r²SCAN+rVV10 on r²SCAN geometries run on fluorinated monoclinic HfO2(-111), with 18.3 F per nm², one impact of a neutral 50 eV Ar atom, incident along the normal, on a line that passes 1.88 Å from F 1.8 Å above the top and 1.18 Å from F 1.2 Å above the top, slab at 0 K, at the moment of the greatest force on the projectile (remark: not checked against measurements; one trajectory, not a mean) finished: system potential energy measured from that of the unperturbed target and the free projectile = 18.39 eV
r²SCAN+rVV10 on r²SCAN geometries run on bare Cu(111), one impact of a neutral 50 eV Ar atom, incident at 30° from the normal, on a line that passes 0.53 Å from Cu at the top and 1.92 Å from Cu at the top, slab at 0 K, at the moment of the greatest force on the projectile (remark: not checked against measurements; one trajectory, not a mean) finished: system potential energy measured from that of the unperturbed target and the free projectile = 28.20 eV
RPBE on r²SCAN geometries run on bare amorphous Al2O3, one impact of a neutral 5 eV H atom, incident along the normal, on a line that passes 0.79 Å from O 0.6 Å below the top and 0.88 Å from Al 1.2 Å below the top, slab at 0 K, at the moment of the greatest force on the projectile (remark: not checked against measurements; one trajectory, not a mean; a learned potential made the glass) finished: system potential energy measured from that of the unperturbed target and the free projectile = 4.39 eV
RPBE on r²SCAN geometries run on clean Si(100) surface with the p(2×2) buckled-dimer reconstruction, one impact of a neutral 5 eV F atom, incident along the normal, aimed at a point 0.1 Å from the highest Si atom, on a line that passes 0.10 Å from Si at the top and 1.82 Å from Si 1.4 Å below the top, slab at 0 K, at the moment of the greatest force on the projectile (remark: not checked against measurements; one trajectory, not a mean) finished: system potential energy measured from that of the unperturbed target and the free projectile = 2.24 eV
r²SCAN run on a-SiO2 with 1.4 free OH/nm², one impact of a neutral 5 eV Cl atom, incident along the normal, aimed at a point 0.1 Å from the highest Si atom, on a line that passes 1.28 Å from O at the top and 1.96 Å from H 0.1 Å above the top, slab at 0 K, at the moment of the greatest force on the projectile (remark: not checked against measurements; one trajectory, not a mean; a learned potential made the glass) finished: system potential energy measured from that of the unperturbed target and the free projectile = 2.50 eV
RPBE on r²SCAN geometries run on monolayer WSe2, one impact of a neutral 5 eV H atom, incident along the normal, aimed at a point 0.1 Å from the highest W atom, on a line that passes 1.84 Å from Se at the top and 1.87 Å from Se at the top, slab at 0 K, at the moment of the greatest force on the projectile (remark: not checked against measurements; one trajectory, not a mean) finished: system potential energy measured from that of the unperturbed target and the free projectile = 5.24 eV
r²SCAN+rVV10 on r²SCAN geometries run on initially bare TiN(100), after adding 8.4 O per nm², one impact of a neutral 25 eV Ar atom, incident along the normal, on a line that passes 1.91 Å from O 0.2 Å above the top and 0.89 Å from N 2.0 Å below the top, slab at 0 K, at the moment of the greatest force on the projectile (remark: not checked against measurements; one trajectory, not a mean) finished: system potential energy measured from that of the unperturbed target and the free projectile = 14.35 eV
r²SCAN run on rearranged form of bare β-Si3N4(0001), one impact of a neutral 15 eV Ar atom, incident along the normal, on a line that passes 1.78 Å from N 0.8 Å below the top and 0.46 Å from Si 1.9 Å below the top, slab at 0 K, at the moment of the greatest force on the projectile (remark: not checked against measurements; one trajectory, not a mean) finished: system potential energy measured from that of the unperturbed target and the free projectile = 9.31 eV
PBEsol on r²SCAN geometries run on freestanding 1L h-BN, one impact of a neutral 35 eV Ar atom, incident along the normal, aimed at a point 0.1 Å from the middle of the widest gap between the top atoms, on a line that passes 1.35 Å from N at the top and 1.38 Å from B at the top, slab at 0 K, at the moment of the greatest force on the projectile (remark: not checked against measurements; one trajectory, not a mean) finished: system potential energy measured from that of the unperturbed target and the free projectile = 15.12 eV
RPBE on r²SCAN geometries run on monolayer WS2, one impact of a neutral 25 eV Ar atom, incident along the normal, on a line that passes 0.49 Å from S at the top and 1.42 Å from W 1.6 Å below the top, slab at 0 K, at the moment of the greatest force on the projectile (remark: not checked against measurements; one trajectory, not a mean) finished: system potential energy measured from that of the unperturbed target and the free projectile = 12.39 eV
RPBE on r²SCAN geometries run on bare W(100) surface, one impact of a neutral 8 eV He atom, incident along the normal, on a line that passes 1.87 Å from W at the top and 0.60 Å from W 1.5 Å below the top, slab at 0 K, at the moment of the greatest force on the projectile (remark: not checked against measurements; one trajectory, not a mean) finished: system potential energy measured from that of the unperturbed target and the free projectile = 7.10 eV